First-principles data

GdNi2Ga3 in P6/mmm by r2SCAN meta-GGA → imaginary part of the interband dielectric function at 0.5 eV 68, imaginary part of the interband dielectric function at 0.75 eV 19, imaginary part of the interband dielectric function at 1 eV 13, imaginary part of the interband dielectric function at 1.25 eV 11, imaginary part of the interband dielectric function at 1.5 eV 13, imaginary part of the interband dielectric function at 2 eV 15
tetragonal La2VZnN in P4/mmm, #123 by r2SCAN meta-GGA → imaginary part of the interband dielectric function at 0.5 eV 46, imaginary part of the interband dielectric function at 0.75 eV 31, imaginary part of the interband dielectric function at 1 eV 21, imaginary part of the interband dielectric function at 1.25 eV 28, imaginary part of the interband dielectric function at 1.5 eV 21, imaginary part of the interband dielectric function at 2 eV 19
AgMn2S4 in Fd-3m by r2SCAN meta-GGA → imaginary part of the interband dielectric function at 0.5 eV 28, imaginary part of the interband dielectric function at 0.75 eV 20, imaginary part of the interband dielectric function at 1 eV 9.9, imaginary part of the interband dielectric function at 1.25 eV 13, imaginary part of the interband dielectric function at 1.5 eV 9.1, imaginary part of the interband dielectric function at 2 eV 6.4
monoclinic La3Cu4Zn2 in C2/m, #12 by r2SCAN meta-GGA → imaginary part of the interband dielectric function at 0.5 eV 73, imaginary part of the interband dielectric function at 0.75 eV 64, imaginary part of the interband dielectric function at 1 eV 51, imaginary part of the interband dielectric function at 1.25 eV 39, imaginary part of the interband dielectric function at 1.5 eV 22, imaginary part of the interband dielectric function at 2 eV 7.3
cubic MgHfCo4 in F-43m, #216 by r2SCAN meta-GGA → imaginary part of the interband dielectric function at 0.5 eV 65, imaginary part of the interband dielectric function at 0.75 eV 77, imaginary part of the interband dielectric function at 1 eV 56, imaginary part of the interband dielectric function at 1.25 eV 48, imaginary part of the interband dielectric function at 1.5 eV 26, imaginary part of the interband dielectric function at 2 eV 21
tetragonal V4Cr3Fe in P4/mmm, #123 by r2SCAN meta-GGA → imaginary part of the interband dielectric function at 3 eV 29, imaginary part of the interband dielectric function at 5 eV 10
YAu2 in I4/mmm by r2SCAN meta-GGA → imaginary part of the interband dielectric function at 3 eV 13, imaginary part of the interband dielectric function at 5 eV 7.4
tetragonal Pd5AlSb in P4/mmm, #123 by r2SCAN meta-GGA → imaginary part of the interband dielectric function at 0.5 eV 41, imaginary part of the interband dielectric function at 0.75 eV 68, imaginary part of the interband dielectric function at 1 eV 68, imaginary part of the interband dielectric function at 1.25 eV 38, imaginary part of the interband dielectric function at 1.5 eV 23, imaginary part of the interband dielectric function at 2 eV 15
orthorhombic Y2Ni5Cu5 in Pmmm, #47 by r2SCAN meta-GGA → imaginary part of the interband dielectric function at 0.5 eV 75, imaginary part of the interband dielectric function at 0.75 eV 63, imaginary part of the interband dielectric function at 1 eV 47, imaginary part of the interband dielectric function at 1.25 eV 40, imaginary part of the interband dielectric function at 1.5 eV 32, imaginary part of the interband dielectric function at 2 eV 18
hexagonal LaNiP in P63/mmc, #194 by r2SCAN meta-GGA → imaginary part of the interband dielectric function at 3 eV 9.6, imaginary part of the interband dielectric function at 5 eV 6.5
orthorhombic Rh8Zn5B4 in Cmmm, #65 by r2SCAN meta-GGA → imaginary part of the interband dielectric function at 3 eV 11, imaginary part of the interband dielectric function at 5 eV 8.3
tetragonal ErCo2Si2 in I4/mmm, #139 by r2SCAN meta-GGA → imaginary part of the interband dielectric function at 3 eV 12, imaginary part of the interband dielectric function at 5 eV 7.0
hcp Rh in P63/mmc by r2SCAN meta-GGA → imaginary part of the interband dielectric function at 3 eV 17, imaginary part of the interband dielectric function at 5 eV 4.7
cubic NiGe2 in Fm-3m, #225 by r2SCAN meta-GGA → imaginary part of the interband dielectric function at 0.5 eV 37, imaginary part of the interband dielectric function at 0.75 eV 24, imaginary part of the interband dielectric function at 1 eV 19, imaginary part of the interband dielectric function at 1.25 eV 15, imaginary part of the interband dielectric function at 1.5 eV 15, imaginary part of the interband dielectric function at 2 eV 31
orthorhombic Ag7Zn2GaSn2 in Cmmm, #65 by r2SCAN meta-GGA → imaginary part of the interband dielectric function at 3 eV 8.1, imaginary part of the interband dielectric function at 5 eV 3.8
orthorhombic CaIrZn4 in Pmma, #51 by r2SCAN meta-GGA → imaginary part of the interband dielectric function at 3 eV 8.4, imaginary part of the interband dielectric function at 5 eV 5.1